Mo3Te4 (space group R-3), -1% uniaxial strain along [0001] | PBEsol | strain energy 0.245 meV/atom | axial stress under uniaxial loading (tensile positive) -0.307 GPa
CsHgN3O6 (space group R3), -4.5% biaxial strain in the (0001) plane | r2SCAN | strain energy 10.36 meV/atom | average of the two in-plane principal stresses (tension taken as positive) -2.269 GPa